First-principles data

Q: What does r²SCAN on HSE06 geometries give for the point defect Nb_i in silicon-I (charge +1, spin 1, about C3v symmetry, nucleus: Si with 4 Si at 2.33 to 2.44 Å and 1 Nb at 2.49 Å, 2.49 Å from the atom with the most spin, mean of 3 alike) (remark: sensitive to the k-mesh)?
A: The spin-up minus spin-down electron count in the atom's Voronoi cell is 0.042 electrons.

Q: What does r²SCAN on HSE06 geometries give for the point defect Cu_i in monoclinic hafnium oxide (charge 0, spin 1/2, about C1 symmetry, nucleus: Hf with 7 O at 2.04 to 2.29 Å, 4.29 Å from the atom with the most spin) (remark: this charge is never the stable one)?
A: The spin-up minus spin-down electron count in the atom's Voronoi cell is 0.022 electrons.

Task: estimate the DD-PBE0 on HSE06 geometries result for the point defect N_i in β-silicon carbide (3C polytype, charge +2, spin 1/2, about C2v symmetry, nucleus: Si with 3 C at 1.83 to 1.86 Å and 1 N at 1.85 Å, 1.85 Å from the atom with the most spin, mean of 2 alike).
Answer: spin-up minus spin-down electron count in the atom's Voronoi cell 0.000 electrons

Task: estimate the PBEsol on HSE06 geometries result for a nearest-neighbor P_Si–V_N pair in beta-silicon nitride (charge +1, spin 1/2, on the N site with 3 Si at a mean 1.74 Å, about C1 symmetry, nucleus: P with 3 N at 1.68 Å, part of the defect and with the most spin) (remark: this charge is never the stable one).
Answer: spin-up minus spin-down electron count in the atom's Voronoi cell 0.263 electrons